First-principles data

r2SCAN on HSE06 geometries predicts that Na substituting for Mg paired with N substituting for O in MgO (charge +3, spin 1/2, about C1 symmetry, nucleus: Mg with 5 O at 1.87 to 2.47 Å and 1 N at 1.96 Å, 1.96 Å from the atom with the most spin) (remark: the isotropic part lacks core polarization) has an isotropic ²⁵Mg hyperfine coupling a of -6.61 MHz and an axial ²⁵Mg hyperfine coupling b (A∥ = a + 2b) of -1.52 MHz.